When Pt in an interstitial position in low quartz (silica) (total magnetic moment 1 μB for q = -1 and 0 μB for q = -2, metastable configuration at q = -2) is calculated with HISS (remark: one charge is never the lowest (negative U); such values missed their lab check), the vertical absorption energy for exciting an electron from the defect at charge -2 to the conduction band is 3.31 eV and the vertical emission energy for radiative hole capture at charge state -2 is 5.66 eV. We ran DFT (r2SCAN) on Cr replacing Al in α-alumina in #167 (total spin moment of 4 μB in the -1 charge state and 5 μB in the -2 charge state) (remark: such energies were too low in their lab check) and found that its vertical absorption energy for exciting an electron from the defect at charge -2 to the conduction band is 2.03 eV and its vertical emission energy for radiative hole capture at charge state -2 is 5.12 eV. When H in an interstitial position adjacent to Sn replacing Ga in IGZO in #10 (ordered cation arrangement, net magnetization 1 μB (q = +1), 0 μB (q = 0), local-minimum rather than ground-state structure for q = 0) is calculated with HISS (remark: one charge is never the lowest (negative U); the pair isn't bound at some charges; such values missed their lab check), the vertical absorption energy for exciting an electron from the defect at charge 0 to the conduction band is 2.44 eV and the vertical emission energy for radiative hole capture at charge state 0 is 1.61 eV. We ran DD-r2SCAN on Y replacing Hf in m-hafnium oxide (total spin moment of 1 μB in the 0 charge state and 0 μB in the -1 charge state) (remark: the same atoms are lower as another defect; the host also self-traps holes; such values missed their lab check) and found that its vertical photoionization energy for hole emission from charge state 0 is 2.35 eV. We ran DFT (r2SCAN) on Nb replacing Si in beta-silicon nitride (total spin moment of 1 μB in the -2 charge state and 0 μB in the -3 charge state) (remark: one charge is never the lowest (negative U); one charge would lose its carrier to a band; such energies were too low in their lab check) and found that its vertical absorption energy for exciting an electron from the defect at charge -3 to the conduction band is 1.78 eV and its vertical emission energy for radiative hole capture at charge state -3 is 3.21 eV. When the O vacancy adjacent to the O vacancy in wurtzite zinc oxide (total spin moment of 0 μB in the +2 charge state and 1 μB in the +1 charge state) is calculated with DFT (r2SCAN) (remark: one charge is never the lowest (negative U); such energies were too low in their lab check), the vertical absorption energy for exciting an electron from the defect at charge +1 to the conduction band is 1.22 eV. When C replacing O in beta-gallium oxide (at the O site with 3 Ga neighbors (average distance 1.87 Å), spin moment 1 μB in the +5 charge state and 0 μB in the +4 charge state) is calculated with hybrid DFT (HSE06) (remark: it has rearranged away from the named sites; the same atoms are lower as another defect; an unsure charge correction; the host also self-traps holes; such energies were too low in their lab check), the vertical photoionization energy for hole emission from charge state +5 is 2.81 eV. We ran DD-r2SCAN on the Ga vacancy adjacent to As replacing N in wurtzite gallium nitride (total spin moment of 1 μB in the -2 charge state and 0 μB in the -3 charge state) (remark: such values missed their lab check) and found that its vertical absorption energy for exciting an electron from the defect at charge -3 to the conduction band is 0.98 eV and its vertical emission energy for radiative hole capture at charge state -3 is 2.71 eV.